At the r2SCAN meta-GGA level, m-phase Hf0.5Zr0.5O2 (P21/c) with a cerium content of 3.12% of all cations (stress-free, one quasi-random Zr16Hf15CeO64 cell) (remark: not checked against measurements) shows a mean electronic dielectric constant of 4.77.
According to PBE0-D3(BJ), the gas-phase reaction AsMe3 + NH3 → AsMe2(NH2) + CH4 (remark: not checked against measurements; the barrier from the reactants' complex may be much higher) has a ΔH^‡ at 298 K for one step, referenced to isolated reactants of 242.9 kJ mol⁻¹ and an entropic term ΔS‡ of the one-step barrier at 298 K and 1 bar, measured from separated reactants of -133 J/(mol K).
According to r2SCAN+rVV10//PBE0-D3(BJ), the gas-phase reaction Ru3(CO)12 → Ru3(CO)11 + CO (remark: the same calculation in ωB97M-V missed its lab check) has an enthalpy change for the reaction at 298 K of 161.0 kJ mol⁻¹.
According to transition-state theory on optB88-vdW//r2SCAN+rVV10, the reaction N-H* + HfCp(NMe2)3 → N-Hf(C5H5)(NMe2)2* + HNMe2 (HfCp(NMe2)3 = (cyclopentadienyl)tris(dimethylamido)hafnium) at a full inhibitor layer of pivalic acid (bound by tBuCOOH + NH2* → C5H9O2* + NH3; 3.4 per nm²), less one molecule per cell, on amorphous Si3N4 with surface densities of 4.3 NH2 and 4.3 NH per nm² (1.16 nm² cell, gas at 10 Pa) (remark: not checked against measurements; from a constrained structure, not a true saddle; its edge-sharing tetrahedra may be unusually reactive; one patch of a glass that a learned potential made; the slab has a lower form; with estimated vibrations) has an Ea(from adsorbed state, 250 °C) in the Arrhenius rate law of 3.90 eV, a decadic logarithm of the rate coefficient in s⁻¹ for reaction out of the adsorbed state at 250 °C of -26.5 and a log10 of the reaction probability at 250 °C of -35.7.
At the rev-vdW-DF2 with HSE06 band edges level, P at the Se position in cristobalite-like GeSe2 [I-42d, #122] (with the pure elements as reservoirs) (remark: not checked against measurements) shows a ΔHf (EF = E_VBM + Eg/2) of 1.34 eV and a preferred defect charge q with the electron chemical potential at mid-gap of -1 e.
According to r2SCAN meta-GGA, interstitial H near the interface of nitrided SiO2 on 4H-SiC(11-20) (3.8 Å into the 4H-SiC from interface 2, bonded to 1 C + 1 Si at charge +1, bonded to 3 Si at charge -1) (remark: one site in one model; shallow levels aren't counted) has a thermodynamically stable charge state with EF at the 4H-SiC valence band maximum of 1 e and a stable charge q for a Fermi energy at the 4H-SiC conduction-band edge of -1 e.
At the DFT (PBEsol) level, interstitial O at the asymmetric 52.2° grain boundary (3 -4 0)/(2 -11 10) (Σ75) in bcc W (site ranked 15 of 117 from the most stable by a learned potential, 0.66 solute atoms per nm²) (remark: not checked against measurements) shows a segregation energy E_seg, referenced to the lowest-energy site in bulk W (negative means segregation is favorable) of -2.52 eV.
According to ωB97X-D3(BJ), gaseous GeF4(PMe3)⁻ (doublet, in loosely held pieces, anion of: tetrafluoro(trimethylphosphine)germanium) has a Ge partial atomic charge (Hirshfeld) of 0.36 e, a least positive Hirshfeld partial charge among the fluorine atoms of -0.34 e, a most positive Hirshfeld charge on a single F atom of -0.29 e, a Ge Hirshfeld spin population of 0.62, a minimum F atomic spin population (Hirshfeld) of 0.04 and a max. Hirshfeld spin on any one F atom of 0.15.
According to r2SCAN+rVV10//rev-vdW-DF2, the reaction AlH(CH3)2* → Al(CH3)2* + H* on Al-terminated γ-TiAl(110) (remark: the same calculation in rev-vdW-DF2 missed its lab check; the slab's lower magnetic state isn't used; further bonds break past the saddle) has an activation energy from the adsorbed reactant of 0.02 eV and an apparent activation energy relative to the gas-phase reactant of -1.79 eV.
At the harmonic transition-state theory on RPBE//rev-vdW-DF2 level, the reaction Ta((CH3)3CN)(NH3)* → Ta((CH3)3CNH)(NH2)* on N-terminated ε-TaN(10-11) (remark: a much lower path may exist) shows a log10 of the forward rate constant in s⁻¹ at 200 °C of 6.3, a log10 of the forward rate constant in s⁻¹ at 300 °C of 7.4, a log10 of the forward rate constant in s⁻¹ at 400 °C of 8.2 and a log10(k_−1/s⁻¹), reverse step, T = 300 °C of 3.2.
At the r2SCAN+rVV10 level, the reaction HfCl4 → HfCl3* + Cl* at a full inhibitor layer of acetylacetone (enol) (bound by Hacac → C5H7O2* + ½ H2; 3.4 per nm²), less one molecule per cell, on bare TiN(100) (1.78 nm² cell) shows a reacting Hf–Cl bond distance at the saddle point of 2.83 angstrom, a reacting Hf–N bond distance at the saddle point of 2.34 angstrom and a reacting Cl–Ti bond distance at the saddle point of 3.94 angstrom.
According to r2SCAN+rVV10, GeH4 on dried a-SiO2, free OH density 1.4 × 10¹⁴ cm⁻², with strained, exposed Si (coverage 0.69 per nm², intact) (remark: one small patch, and a learned potential made the glass; the surface is metastable, as it has a lower form) has a slab deformation energy of 0.00 eV, a distortion energy of the adsorbate, E_dist,ads of 0.01 eV, an interaction energy between the deformed adsorbate and the deformed surface of -0.32 eV, a non-local van der Waals contribution to the adsorption energy of -0.20 eV, a change in zero-point vibrational energy on adsorption of 0.03 eV and a highest-frequency harmonic mode of the adsorbate of 2207 1/cm.
At the r2SCAN meta-GGA level, cubic Lu4Rh7Ge6 (lutetium rhodium germanide) [Im-3m, #229] (r2SCAN structure) shows an areal ballistic conductance for transport normal to the (001) plane of 0.324 ×10¹⁵ S/m², an areal ballistic conductance for transport normal to the (110) plane of 0.342 ×10¹⁵ S/m² and an areal ballistic conductance for transport normal to the (111) plane of 0.345 ×10¹⁵ S/m².
According to ωB97M-V//PBE0-D3(BJ), the gas-phase reaction RhCp(CO)2 → Rh(CO)2 + Cp (remark: not checked against measurements; unsure, as CCSD(T) disagrees) has an enthalpy change for the reaction at 298 K of 368.8 kJ mol⁻¹.
According to r2SCAN meta-GGA, a Hf vacancy in baddeleyite-type HfO2 (net spin 0 μB at charge -2 and 1 μB at charge -3, in a metastable form at charge -3) (remark: one charge is never the lowest (negative U); this method missed its lab check) has a (2−/3−) defect level above the top of the valence band of 1.36 eV and a (2−/3−) defect level below the bottom of the conduction band of 3.22 eV.
According to ωB97X-D3(BJ), the reactant complex of the gas-phase oxidative addition Ru(Me-amd)2(CO) + NH3 → RuH(Me-amd)2(NH2)(CO) (singlet; Me-amd: N,N'-dimethylacetamidinate) has a r_N–H (bond cleaved in the reaction) of 1.02 angstrom, a MBO of the N–H bond that breaks in the reaction of 0.96, a d(Ru–N) for the bond formed by the reaction of 2.15 angstrom, a Mayer bond order of the new Ru–N bond made by the reaction of 0.45, a d(Ru–H) for the bond formed by the reaction of 2.56 angstrom and a Mayer bond order of the new Ru–H bond made by the reaction of 0.03.